Ga1 Ni1 Tb1 in Pnma, orthorhombic by GGA-PBE -> D_calc 8.73 g/cc, ΔE vs. competing phases -37 meV per atom, total DOS at the Fermi energy 0.65 per eV per atom
O6 Si1 Ti2 in Fdd2, orthorhombic by r²SCAN+U -> E_f -3.10 eV atom⁻¹
Cu1 Li5 S3 in P3m1, trigonal by HSE -> E_f -1.27 eV atom⁻¹
alpha-ZrNI by HSE -> calculated band gap 2.20 eV
As2 Ca2 Mg1 Mn2 O2 in I4/mmm, tetragonal, double counting: following, kelvin: 600 by PBEsol+DMFT at 600 K, paramagnetic -> DMFT band gap in the paramagnetic phase 0.9 eV, largest long-lived local moment along one axis in paramagnetic DMFT 4.5 μB, maximum DMFT instantaneous local moment √⟨m_z²⟩ 4.54 μB
O5 P1 Sb1 in C2/c, monoclinic by PET-OMAD, Reuss's bound at 300 K (on a structure that the potential relaxed and DFT didn't) -> Reuss bulk modulus at 300 K from a machine-learning interatomic potential 82 GPa
B2O3 in P32 by r²SCAN0 -> magnetization M 0.00 μ_B/atom
O2 Sb2 Se3 Sr2 in C2/c, monoclinic, non-spin-polarized by r²SCAN -> D_calc 5.06 g/cc, E_coh 4.12 eV atom⁻¹
Cu1 O3 Sr2 in Pmmm, orthorhombic by r²SCAN -> E_f -2.29 eV atom⁻¹
Ra3BiMnF5 in P4/nmm by r²SCAN+U -> E_f -3.20 eV atom⁻¹
In1 Ni2 Y1 in Pmma, orthorhombic by r²SCAN -> average volume per atom 17.6 Å³/atom
Mn2 Pd1 Rh1 Te2 in P-4m2, tetragonal by r²SCAN -> D_calc 7.91 g/cc, E_coh 3.89 eV atom⁻¹, total DOS at the Fermi energy 0.23 per eV per atom
Ge3 Ir1 Na1 in I4mm, tetragonal by r²SCAN -> E_f -0.16 eV atom⁻¹
Cr1 O3 Ti1 in Pnma, orthorhombic by r²SCAN+U -> magnetization M 0.00 μ_B/atom
As2 Cd1 Na2 Sr1 in Pmc21, orthorhombic by r²SCAN -> D_calc 4.38 g/cc, ΔE vs. competing phases -38 meV per atom, E_coh 2.62 eV atom⁻¹
Al2 S5 Zn2 in P3m1, trigonal by r²SCAN+rVV10 -> magnetization M 0.00 μ_B/atom